Simulation summary

1. cubic NbPt2 intermetallic in Fd-3m, #227, same cell size and shape as NbCo2: r2SCAN meta-GGA lowest optical phonon frequency at Γ (imaginary shown as negative) -96.97 1/cm